DFT results

## GaAl4P4As in Imm2, (010) surface, 9.7 Å film
TPSS results
remark: doubtful: it includes the strain energy of another functional's geometry
γ_surf: 0.89 J/m²

## Ti2CuAl4 (11-20) surface in R3m, No. 160, t_film = 4.2 Å
DFT (PBEsol) results
remark: doubtful: the cells may differ in a second way, such as a distortion that only some of them made, so their differences needn't come from the stated change
γ_surf: 1.50 J/m²

## V2MoPd (110) surface in P4/mmm, No. 123, t_film = 8.7 Å
HSE12s+SOC results
electronic DOS in a window of about ±0.2 eV centered on the Fermi energy: 0.635 states/eV per atom

## AlGaN2 (11-20) surface in P3m1, No. 156, t_film = 4.7 Å
DFT (r2SCAN) results
electron affinity (EA): 3.65 eV